Calculated properties

formula; symmetry; case; method; remark; result
rhombohedral RhCuAl₄; R3̄m, rhombohedral; -; r2SCAN; -; room-temperature resistivity 9.2 μΩ-cm
rhombohedral NaAg₂InCl₆; R3, rhombohedral; -3% (0001) biaxial strain; PBEsol; without LO-TO splitting; top zone-centre optical mode 268 cm⁻¹
monoclinic NaLiH₄O₂BrI; Pm, monoclinic; external pressure of 4 GPa; PBEsol+D3(BJ); -; mean atomic volume 12.6 A^3/atom
monoclinic Cd₃Al₃Bi₃SeS₂; Cm, monoclinic; fixed Cd₃Ga₃Bi₃SeS₂ cell; r2SCAN; -; lowest optical phonon frequency at Γ (imaginary shown as negative) 39.63 cm⁻¹
rhombohedral SnMoS₄; R3m, rhombohedral; -; HSE06+D3(BJ); -; calculated bandgap 0.53 eV
Pd2AlGa; P4/mmm; -; HSE06; -; mean atomic volume 14.4 A^3/atom
ScRhAu2; I4/mmm; -; MS2; -; "electronic DOS in a window of about ±0.2 eV centered on the Fermi energy 0.388 states/eV per atom; average Fermi velocity 3.640 10⁵ m/s"
B3 beryllium selenide; -; -0.5% (001) biaxial strain; r2SCAN+rVV10; -; "total energy per atom referenced to zero strain 0.422 meV atom⁻¹; average of the two in-plane principal stresses (tension taken as positive) -0.740 GPa"
triclinic AuGaTe₂; P1, triclinic; -1% (001) biaxial strain; PBEsol+D3; -; calculated bandgap 0.34 eV
cubic MnRh; Pm3̄m, cubic; -; SCAN+rVV10; -; calculated bandgap 0.00 eV
ScAlN2; R3m; -; PBEsol; -; mean atomic volume 12.4 A^3/atom
CsRbInBr5; Pmmm; -; SevenNet-l3i5 (machine-learned potential); -; mean atomic volume 42.9 A^3/atom